First-principles data

When an Al vacancy defect in Al-Re compound Al6Re (Cmcm) is calculated with RPBE (remark: the same calculation in r2SCAN missed its lab check on diffusion in compounds), the effective E_f of the defect in stoichiometric material at 300 °C is 1.09 eV. When an inhibitor layer of methoxytrimethylsilane (bound by SiMe3(OMe) → SiC4H11O* + ½ H2) on bare Cu(111) (1.48 nm² cell) is calculated with optB88-vdW//r2SCAN+rVV10 (remark: r2SCAN+rVV10 missed its lab check on layers' densities and losses; the full layer is bonded otherwise than a lone molecule; the full layer is unfavourable at 200 °C and 100 Pa; this layer may not form), the ΔE per molecule added, θ = 2 → 2.7 nm⁻² is 0.02 eV and the ΔE per molecule added, θ = 2.7 → 3.4 nm⁻² is 1.24 eV. When a shorted capacitor of tetragonal (P4mm) PbTiO3 (001) between Pt(001) electrodes (17 cation planes thick, ending in PbO, fcc Pt strained to fit the film, single domain, with Ba in place of all the outermost cations at its top interface, polarized away from the top interface) is calculated with TASK on r2SCAN+rVV10 geometries (remark: not checked against measurements; an interface reacted), the out-of-plane electric field in the film (negative when opposite to the polarization) is -2.2 MV/cm. When one W atom on free-standing monolayer 1T-PtSe2 with one Pt vacancy is calculated with rev-vdW-DF2 on r2SCAN+rVV10 geometries (remark: the same calculation in r2SCAN+rVV10 missed its lab check; may not be converged; the atom pulls one of the sheet's from its place; a much deeper state that heals the lattice may be missing), the depth of the deepest binding site below the free-atom energy (positive if bound) is 10.27 eV. We ran r²SCAN on the complex formed by a C interstitial defect and As on a lattice site in elemental silicon (charge +1, C1 symmetry, local vibrational mode: the 2nd highest of 2, mainly a stretch of Si-C) and found that its harmonic isotopic shift Δν relative to ¹²C on ¹³C labeling of the defect's C atom is -26.7 cm⁻¹ and its change in harmonic wavenumber when one silicon-28 atom 1.74 Å from the defect's carbon is replaced by silicon-30 is -6.8 cm⁻¹. We ran PBEsol on a 2-atom Pd nanocluster on the hydroxylated α-Al2O3(0001) surface carrying 15.3 bridging OH per nm² (lowest form found, unreacted with the surface) (remark: the same calculation in r2SCAN+rVV10 missed its lab check) and found that its cluster binding energy per atom vs. separated adatoms on the surface (positive = bound) is 0.14 eV, its ΔE for detaching one adatom to infinite separation on the surface is 0.29 eV, its per-atom energy with the bulk metal as zero is 2.97 eV and its per-atom atomization energy of the supported cluster, to free atoms and the bare surface is 1.47 eV. We ran rev-vdW-DF2 on the reaction HI* + O* → OH* + I* on Al/Ir-terminated IrAl(110) (remark: this method missed its lab check; the top lies below the separated reactants or products) and found that its ETS − EIS, with the reactants adsorbed separately as the initial state is -0.05 eV. When the reactant complex of the gas-phase reaction Al(CH3CH(CH3)O)(CH3)2 + Si(OH)(NH2)3 → Al(OSi(NH2)3)(CH3)2 + CH3CH(CH3)OH (singlet; second reactant: a molecular model of a silanol on nitride; surface modeled: silicon nitride) is calculated with PBE0-D3(BJ)//ωB97X-D3(BJ) (remark: not checked against measurements), the H(298 K) − ΣH(free reactants, 298 K) is -135.0 kJ/mol. When the gas-phase dissociative ionization e⁻ + Si(OMe)3(OtBu) → Si(OMe)2(OtBu)⁺ + OCH3 + 2 e⁻ is calculated with r2SCAN-D4//ωB97X-D3(BJ) (remark: not checked against measurements), the thermochemical threshold at 0 K is 10.90 eV. When a ligand-transfer intermediate in the gas-phase reaction NbF5 + BH3 → NbHF4 + BH2F (singlet, with both the old and the new bonds) is calculated with ωB97X-D3(BJ), the entropy difference ΔS vs. free reactants (298 K, 1 bar) is -142.0 J/(mol K), the bond length d_Nb–B of the additional bond between the two reacting species is 2.60 Å, the MBO(Nb–B) for the additional bond between reactants 1 and 2 is 0.20 and the overall charge on the first reactant's atoms by Hirshfeld (stockholder) partitioning is 0.14 e. When the gas-phase dissociation AlCl3(NH3) → AlCl2(NH3) + Cl is calculated with B2GP-PLYP-D3(BJ)//ωB97X-D3(BJ) (remark: not checked against measurements), the bond dissociation energy at 0 K is 5.32 eV. We ran RPBE//rev-vdW-DF2 on atomic F surface species on the Si-terminated (10-12) face of TaSi2 (remark: the same calculation in rev-vdW-DF2 missed its lab check) and found that its Ead (negative = bound) is -4.71 eV and its reaction energy of formation from gaseous HF and gaseous H2 is -1.03 eV. When the reaction H* + H* → H2(g) (recombinative desorption) at the two atoms of one dimer (Ge-H and Ge-H) on otherwise clean Si(001)-2×1, with its top three layers of Ge (2.36 nm² cell) is calculated with RPBE//r2SCAN+rVV10 (remark: r2SCAN+rVV10 missed its lab check on barriers; a higher saddle may lie on the way; other bonds change too; the surface rearranged as it relaxed), the activation barrier is 1.73 eV and the ΔE‡_rev (adsorbed products) is 1.05 eV. We ran PBEsol on TiO2:Zr (rutile, 1 Zr_Ti in 16 f.u.) (stress-free, space group Fmm2, the ideal rutile cell's axes a ≤ b) (remark: the same calculation in PBEsol on the r2SCAN+rVV10 structure missed its lab check) and found that its ε∞ along a is 7.14, its ε∞ along b is 7.14 and its high-frequency dielectric constant along c is 8.43. We ran LAK ΔSCF on r2SCAN geometries on a Zn atom (neighbours O at 1.84, 1.88 and 1.97 Å; nearest metal In at 3.20 Å; 3.71 Å from the defect) at interstitial H (charge +1; as a hydroxyl; nearest metals In at 2.4 Å, In at 2.5 Å, In at 2.6 Å, In at 2.8 Å and In at 3.3 Å) in amorphous In-Zn oxide (In:Zn = 5:1) (remark: not checked against measurements; a learned potential made the glass; without the cell's charged background, about 0.2 eV higher per unit of positive charge) and found that its Zn 2p BE shift vs. mean Zn BE of the defect-free film is 0.34 eV. When rhodium monoboride (P63/mmc) (r2SCAN structure) is calculated with LAK + Boltzmann transport with a constant relaxation time (remark: the same calculation in r2SCAN missed its lab check on Hall coefficients for a constant mean free path; a component's sign depends on the scattering that is assumed), the ordinary RH at 295 K (H ∥ a, low-field limit, negative if electron-like) is 3.62 ×10⁻¹⁰ m³/C, the ordinary Hall coefficient R0 in the low-field limit (T = 295 K, H ∥ c, negative for electrons) is 0.630 ×10⁻¹⁰ m³/C and the ordinary RH at 295 K (low-field limit, directional average, negative if electron-like) is 2.62 ×10⁻¹⁰ m³/C. We ran HSE06 ΔSCF on r2SCAN+rVV10 geometries on an O atom (bonded to C and Si; one of 3 alike) of gaseous trimethoxy(propyl)silane (Si(nPr)(OMe)3) (isolated molecule) and found that its EB(O 1s) (E_vac = 0, calibrated to one experimental line) is 537.74 eV and its O 1s BE shift from O with 2 bonded H neighbors in H2O vapor is -2.16 eV. When monoclinic (P21/c) ZrO2 with Ca on 3.12% of the cation sites and compensating vacancies on 1.56% of the O sites (clamped to the polar phase's (001) plane at +3% biaxial strain, in its own lowest orientation, one quasi-random Zr31CaO63 cell) is calculated with LDA (remark: not checked against measurements), the shortest pseudocubic lattice parameter is 5.078 Å, the bpc (apc ≤ bpc ≤ cpc) is 5.171 Å and the long-axis lattice parameter of the pseudocubic cell is 5.370 Å. When Al on a lattice site in elemental ruthenium (P63/mmc) is calculated with RPBE on r2SCAN geometries (remark: not checked against measurements), the solution energy of Al relative to bulk Al is -0.71 eV. We ran ωB97X-D3(BJ) on gaseous MoCl3(OiPr)⁻ (quartet, anion of: trichloro(isopropoxo)molybdenum) and found that its maximum Hirshfeld spin population on a single Cl atom is 0.14 and its Hirshfeld spin population of the OiPr group is 0.12. We ran PBEsol ΔSCF on r2SCAN geometries on Hf-site Ir in baddeleyite-type hafnium dioxide (charge -3, atom: Hf with 7 O at 2.06 to 2.32 Å and 1 Ir at 2.66 Å, 2.7 Å from the defect) (remark: such values missed their lab check, which had only other elements; the frozen core may make Hf's shifts 10 to 20% too large) and found that its ΔEB(Hf 4f) relative to the perfect crystal is -1.02 eV. We ran detailed balance with unit sticking on r2SCAN+rVV10//rev-vdW-DF2 on HI adsorbed on Si-terminated Mo3Si(110) (remark: the same calculation in rev-vdW-DF2 missed its lab check on binding energies; some starts fell apart, so it may be short-lived) and found that its log10 of the desorption rate constant in s⁻¹ at 200 °C is 9.4, its log10 of the desorption rate constant in s⁻¹ at 300 °C is 10.3 and its log10 of the desorption rate constant in s⁻¹ at 400 °C is 10.9. When an isolated pair of neutral Y and Cs atoms (lowest electronic state found) is calculated with scalar-relativistic r2SCAN, the HOMO energy at 0.35 Å is -4.39 eV, the HOMO energy at 0.4 Å is -4.33 eV, the HOMO energy at 0.45 Å is -4.30 eV, the HOMO energy at 0.5 Å is -4.80 eV, the HOMO energy at 0.6 Å is -3.39 eV and the HOMO energy at 0.7 Å is -3.35 eV. We ran LDA on rutile TiO2 with 1 Al for Ti and 1 Cl for O in 16 formula units (lowest arrangement found, stress-free, space group Cm, the ideal rutile cell's axes a ≤ b, single domain at 0 K and fixed strain) (remark: the same calculation in r2SCAN+rVV10 missed its lab check; the rutile cell can't hold a distortion that may lower it; seems to include a switch that may be irreversible; the cell is polar, so this may be a frozen ferroelectric's response; undoped rutile TiO2 comes out much too soft) and found that its effective dielectric constant along the c axis over a ±1 MV/cm field range is 247, its P_ind (1 MV/cm, c axis, stiffer polarity) is 16.45 μC/cm2, its volumetric energy density stored at a c-axis bias of 1 MV/cm of the stiffer polarity is 6.25 J/cm³, its induced polarization at 1 MV/cm in the softer direction along the c axis is 27.15 μC/cm2 and its energy storage density at 1 MV/cm in the softer direction along the c axis is 7.68 J/cm³.